{"compound": "Si-Br bond cleavage in Si(SiH₃)₃-Br (cluster model of halogen-etched Si) by aqueous HF₂⁻", "system": "2 additional explicit water molecules, 1 M etchant, associative mechanism", "method": "B3LYP-D4/C-PCM", "remark": "this method missed its lab check; rough, as its top isn't a saddle", "Gibbs energy rise at 25 °C (between the two points that set ωB97M-V's barrier) [kJ/mol]": 36.9}
{"compound": "aqueous-phase HF plus H₃O⁺ step cleaving the Ge-Ge bond of GeH(GeH₃)₂-GeH₃ (cluster representation of germanium)", "system": "3 additional explicit waters, 1 M preassociated etchant, dissociative mechanism", "method": "B3LYP-D4/C-PCM", "remark": "this method missed its lab check; ωB97M-V's barriers for Ge and SiGe are far above those from measured etch rates", "Gibbs energy rise at 25 °C (between the two points that set ωB97M-V's barrier) [kJ/mol]": 173.3}
{"compound": "Ta–O bond cleavage in TaO(OH)₂-OTaO(OH)₂ (a cluster model of Ta₂O₅) by F⁻ in aqueous solution", "system": "with 4 extra explicit water molecules and 1 M etchant, route where the new group first attaches to the metal", "method": "B3LYP-D4/C-PCM", "remark": "this method missed its lab check; the metal has fewer neighbors than in many solids, so may react far more easily than its film; the metal may hold too few waters; ωB97M-V's barriers on metals are below measured ones; forms with a further bridge, which can be much lower, were left out", "Gibbs energy rise at 25 °C (between the two points that set ωB97M-V's barrier) [kJ/mol]": 55.4}
{"compound": "reaction in which HF₂⁻, accompanied by NH₄⁺, splits the Si–N bond of the silicon nitride model fragment Si(NH₂)₂(OH)-N(SiH₃)₂ in an aqueous medium", "system": "microsolvated by 3 additional H2O, c(preassociated etchant) = 1 mol/L, associative path", "method": "B3LYP-D4/C-PCM", "remark": "this method missed its lab check; probably overstates the barrier, as another protonated group would leave first; another path, with a much lower barrier, may be taken instead; ωB97M-V's Si-N barriers are far below those from measured etch rates", "Gibbs energy rise at 25 °C (between the two points that set ωB97M-V's barrier) [kJ/mol]": 72.4}
{"compound": "Si-Si bond oxidation of SiH₃-SiH₃ (silicon cluster model) by HO₂⁻ in aqueous solution", "system": "2 additional explicit water molecules, 1 M etchant, stepwise oxidation", "method": "B3LYP-D4/C-PCM", "remark": "this method missed its lab check", "Gibbs energy rise at 25 °C (between the two points that set ωB97M-V's barrier) [kJ/mol]": 61.6}
{"compound": "OH⁻/N(CH₃)₄⁺ etching of the Si-H bond of the Si(GeH₃)₃-H cluster (model for SiGe) in water", "system": "microsolvated by 3 additional H2O, c(preassociated etchant) = 1 mol/L, associative path", "method": "B3LYP-D4/C-PCM", "remark": "this method missed its lab check", "Gibbs energy rise at 25 °C (between the two points that set ωB97M-V's barrier) [kJ/mol]": 91.4}
{"compound": "H₃PO₄-mediated Si–O bond scission in the SiO₂ model cluster Si(OH)₃-OSi(OH)₃ in water", "system": "4 additional explicit water molecules, 1 M etchant, associative mechanism", "method": "B3LYP-D4/C-PCM", "remark": "this method missed its lab check", "Gibbs energy rise at 25 °C (between the two points that set ωB97M-V's barrier) [kJ/mol]": 60.9}
{"compound": "the aqueous cleavage of the Mo-O bond of MoO2(OH)-OMoO2OH (a cluster model of MoO3) by water", "system": "3 further explicit waters, in pure water, hydrolysis", "method": "B3LYP-D4/C-PCM", "remark": "this method missed its lab check; the metal has fewer neighbors than in many solids, so may react far more easily than its film; the metal may hold too few waters; ωB97M-V's barriers on metals are below measured ones; forms with a further bridge, which can be much lower, were left out", "Gibbs energy rise at 25 °C (between the two points that set ωB97M-V's barrier) [kJ/mol]": 20.5}
{"compound": "silicon–carbon bond rupture by HF together with a second HF in water for the Si(OH)F₂–CH₃ cluster representing a low-k organosilicate", "system": "microsolvated by 3 additional H2O, c(preassociated etchant) = 1 mol/L, associative path", "method": "B3LYP-D4/C-PCM", "remark": "this method missed its lab check; B3LYP-D4 and ωB97M-V disagree, so the saddle may be misplaced", "Gibbs energy rise at 25 °C (between the two points that set ωB97M-V's barrier) [kJ/mol]": 173.8}
{"compound": "wet-etch step in which aqueous HF₂⁻ breaks the SiH-Si dimer backbond of the H-capped Si9 cage cut from Si(100)", "system": "3 additional explicit water molecules, 1 M etchant, associative mechanism", "method": "B3LYP-D4/C-PCM", "remark": "this method missed its lab check", "Gibbs energy rise at 25 °C (between the two points that set ωB97M-V's barrier) [kJ/mol]": 130.1}
{"compound": "aqueous cleavage of the Si-O bond of Si(OH)3-OAs(OH)2 (a cluster model of arsenic-doped oxide) by OH⁻ with N(CH3)4⁺", "system": "microsolvated by 3 additional H2O, c(preassociated etchant) = 1 mol/L, associative path", "method": "B3LYP-D4/C-PCM", "remark": "this method missed its lab check", "Gibbs energy rise at 25 °C (between the two points that set ωB97M-V's barrier) [kJ/mol]": 68.1}
{"compound": "oxidation of the Ge–Sn bond in the GeSn cluster model GeH₂(OH)-SnH₃ by H₂O₂ in aqueous solution", "system": "3 additional explicit water molecules, 1 M etchant, stepwise oxidation", "method": "B3LYP-D4/C-PCM", "remark": "this method missed its lab check", "Gibbs energy rise at 25 °C (between the two points that set ωB97M-V's barrier) [kJ/mol]": 119.2}
{"compound": "the aqueous cleavage of the In-O bond of InF2(H2O)-OIn(OH)2(H2O) (a cluster model of In2O3) by H3PO4", "system": "3 further explicit waters, etchant at 1 mol/L, a path on which the metal first binds the new group", "method": "B3LYP-D4/C-PCM", "remark": "this method missed its lab check; the metal has fewer neighbors than in many solids, so may react far more easily than its film; the metal may hold too few waters; ωB97M-V's barriers on metals are below measured ones; forms with a further bridge, which can be much lower, were left out", "Gibbs energy rise at 25 °C (between the two points that set ωB97M-V's barrier) [kJ/mol]": 30.4}
{"compound": "wet-etch step in which aqueous OH⁻ breaks the Ga-N bond of the GaN cluster model Ga(OH)F(H₂O)-NHGa(OH)₂(H₂O)", "system": "with 3 extra water molecules treated explicitly, 1 mol L⁻¹ etchant, via hydrolysis", "method": "B3LYP-D4/C-PCM", "remark": "this method missed its lab check; the metal has fewer neighbors than in many solids, so may react far more easily than its film; the metal may hold too few waters; ωB97M-V's barriers on metals are below measured ones; forms with a further bridge, which can be much lower, were left out", "Gibbs energy rise at 25 °C (between the two points that set ωB97M-V's barrier) [kJ/mol]": 62.1}
{"compound": "reaction in water of the H₂PO₄⁻ anion with the silicon nitride model compound Si(NHSiH₃)(NH₂)₂-NH₂ to break the Si–N bond", "system": "3 additional explicit water molecules, 1 M etchant, associative mechanism", "method": "B3LYP-D4/C-PCM", "remark": "this method missed its lab check; ωB97M-V's Si-N barriers are far below those from measured etch rates", "Gibbs energy rise at 25 °C (between the two points that set ωB97M-V's barrier) [kJ/mol]": 31.6}